DFT results

[r²SCAN+rVV10//rev-vdW-DF2] CH2C(C)C(C)CH2O(ads) on Ru(0001) (remark: the same calculation in rev-vdW-DF2 missed its lab check): formation energy taking CH4(g), H2O(g) and H2(g) as reference states = 6.50 eV
[dielectric-dependent r²SCAN hybrid on r²SCAN geometries] hexagonal GaN (space group P6_3mc, no. 186), Ge_Ga at a c-type screw threading dislocation, Burgers vector [0001], line along [0001], lowest core structure found, one defect per 10.4 Å of line (remark: the same calculation in r2SCAN missed its lab check in Si): segregation energy to the dislocation for charge state +1, sign chosen so that positive means attraction = 0.88 eV
[HSE06 on r²SCAN geometries] amorphous indium gallium zinc oxide with an atomic ratio of In:Ga:Zn = 4:1:1, O atom (bonded to 3 In and 1 Ga; 2.70 Å from the defect) at interstitial H (charge -1; as a hydroxyl; nearest metals In at 2.4 Å, In at 2.4 Å, In at 2.5 Å, In at 2.9 Å and Ga at 3.0 Å) (remark: such values missed their lab check; a learned potential made the glass; metals trap two of the electrons, and in HSE06 such forms are almost never as stable as charge +1; includes a lasting rearrangement of the glass): C_Q(¹⁷O) = 2.33 MHz
[PBEsol] wurtzite AlN in which Ca replaces 4.17% of the cations and O replaces 4.17% of the anions, stress-free, one quasi-random Al46Ca2N46O2 cell, single domain (remark: the same calculation in r2SCAN+rVV10 missed its lab check): piezoelectric charge coefficient (d33) = 7.3 pm/V, piezoelectric charge coefficient (d31) = -3.0 pm/V, piezoelectric charge coefficient (d15) = -3.5 pm/V, d33,f with in-plane substrate clamping, along c = 5.26 pm/V
[r²SCAN-D4//ωB97X-D3(BJ)] dissociative electron attachment to gas-phase SiCl(NH3) giving Si(NH3)⁻ (a weakly bound complex of fragments) + Cl (remark: not checked against measurements): Eth (thermochemical, 0 K) = 3.66 eV
[r²SCAN+rVV10] antipolar orthorhombic (Pbca) Hf0.5Zr0.5O2 with Ti on 6.25% of the cation sites, clamped to the polar phase's (001) plane at -2% biaxial strain, in its own lowest orientation, one quasi-random Hf15Zr15Ti2O64 cell: ECN of O = 3.4, mean interatomic distance from O to its bonded neighbors = 2.129 Å
[harmonic transition-state theory on optB88-vdW//rev-vdW-DF2] reaction CuH* + H* → Cu* + H2* on Al-terminated θ-CuAl2(001) (remark: the same calculation in rev-vdW-DF2 missed its lab check on barriers; the saddle is only one stage's, and another may be higher; a lower minimum lies just before the saddle; DFT didn't follow the whole path): 200 °C forward rate constant per site at unit coverages, log10(k/s⁻¹) = 5.3, 300 °C forward rate constant per site at unit coverages, log10(k/s⁻¹) = 6.8, 400 °C forward rate constant per site at unit coverages, log10(k/s⁻¹) = 7.8
[r2SCAN] amorphous InGaZnO4 of low density (5.53 g/cm³), Zn atom (neighbours O at 1.89 and 1.93 Å; H at 1.68 and 1.75 Å; nearest metal Ga at 3.15 Å; 1.68 Å from the defect) at an O vacancy holding two H (charge +1; as two H on metals; the missing O was bonded to 1 Ga and 2 Zn; nearest metals Zn at 1.8 Å, Ga at 2.2 Å, Zn at 2.5 Å, Zn at 3.3 Å and Ga at 3.7 Å) (remark: a learned potential made the glass; the structure isn't a minimum in HSE06; this form is never the stable one in HSE06): l = 0 component of the spin population in the atom's PAW augmentation sphere = -0.011 electrons, np↑ − np↓ within the atomic PAW sphere = 0.010 electrons, nd↑ − nd↓ in the atom's PAW sphere = 0.054 electrons